According to PET-MAD-S 1.6 (machine-learned potential), tetragonal Ba4SbTe2I in I4/mmm, No. 139 has a volume per atom of 44.4 Å^3/atom.
At the MACE-MPA-0 (machine-learned potential) level, orthorhombic InBi2Te4 in Pbam, No. 55 (remark: doubtful: it relaxed to a cell whose proportions differ from the given one's by over 8%) shows a wavenumber of the lowest-lying optical phonon at the Brillouin zone centre (negative if imaginary) of 13.37 cm^-1.
According to r2SCAN, tetragonal HfZrTi2Ni2Ru2 in P-4m2, No. 115 has a C33 of 217.7 GPa, a C44 of 57.47 GPa, a ν (Hill average) of 0.390, an isotropic aggregate V_P of 5.096 km/s, an isotropic aggregate V_S of 2.168 km/s and a θ_D from elastic constants of 293.5 K.
At the r2SCAN level, tetragonal Lu2NiAl4Si2 in I4/mmm, No. 139 shows a heat of formation of -0.62 eV per atom.
According to AM05, tetragonal Zn2LaSi2 in P4/mmm, No. 123 has a calculated energy gap of 0.00 eV.
At the r2SCAN level, YLu5Ru4Ni2 in I4/mmm (at 1.5 GPa) shows a volume per atom of 18.0 Å^3/atom.
According to WC, trigonal PbZnSeTe in P3m1, No. 156 has a directional harmonic mean hole mass ⟨1/m_h*⟩⁻¹ of 0.370 m₀.
According to r2SCAN, monoclinic CoNi7Si2Ge2 in Pm, No. 6 (at 10 GPa) has a longest Ge–X distance (X = first-shell neighbor) of 2.661 angstrom and a volume change of -4.528 %.
At the HSE12 level, Sr3In2O4Te2 in R-3m (at 3 GPa) shows a calculated energy gap of 0.00 eV.
According to r2SCAN, monoclinic HfWO5 in Pm, No. 6 (+2% biaxial strain in the (001) plane) has a total energy per atom referenced to zero strain of 12.46 meV/atom and an average in-plane stress (tensile positive) of 7.878 GPa.
According to mBEEF, rhombohedral Mg4Au3Ga in R-3m, No. 166 has a volume per atom of 17.3 Å^3/atom.
At the LDA level, WMnFeGa in P4222 (at 5 GPa) shows a calculated energy gap of 0.00 eV.